DFT results

Al0.67Sc0.33N with 16.7% cation-site Y doping in the layered-hexagonal (h-BN-type) phase, layers held planar (clamped to the wurtzite phase's (0001) plane at 0% biaxial strain, one quasi-random Al24Sc16Y8N48 cell) was studied in DFT-PBEsol (remark: not checked against measurements), where its a-axis length equals 3.413 Å and its cell parameter c equals 4.595 Å.
Within r²SCAN-D4//ωB97X-D3(BJ), the gas-phase dissociative ionization e⁻ + NbCl5(SMe2) → NbCl4(SMe2) + Cl⁺ + 2 e⁻ (remark: not checked against measurements) is found to have a thermodynamic threshold (T = 0 K) of 16.11 eV.
Within DFT-r2SCAN, a Ga atom (bonded to 5 O; 3.47 Å from the defect) at an O vacancy holding one H (charge -1; as H on metal; the missing O was bonded to 3 In and 1 Ga; nearest metals In at 1.9 Å, Ga at 2.1 Å, In at 2.1 Å, In at 2.6 Å and In at 3.3 Å) in amorphous In-Ga-O with In:Ga = 2:1 (remark: not checked against measurements; a learned potential made the glass; the structure isn't a minimum in HSE06; it may ionize in a larger cell; metals trap two of the electrons, and in HSE06 such forms are almost never as stable as charge +1; without the cell's charged background, about 0.2 eV higher per unit of positive charge; with the core hole its sign may differ) is found to have an initial-state Ga 1s core-level binding energy shift relative to the Ga average in the defect-free film of -0.02 eV and an initial-state Ga 1s core-level binding energy shift relative to the same atom in the defect-free structure of 0.18 eV.
Within PBEsol ΔSCF on r²SCAN+rVV10 geometries, a surface Zn atom (bonded to 3 O, and to Cl of the adsorbate; 1.3 Å below the adsorbate-free surface's top heavy atom) beside reacted Si2Cl6 (split into Cl5Si2 (on O) and Cl (on Zn)) on hydroxylated wurtzite ZnO(0001), with 5.6 bridging OH per nm² (coverage 0.92 per nm²) (remark: its lab check passed, but had no case like this; the slab has an unscreened polarization field; the slab's own field lowers the top's lines by roughly 0.2 eV against the substrate's; other products may be lower) is found to have a Zn 2p3/2 relative binding energy (substrate line set to zero) of 0.29 eV.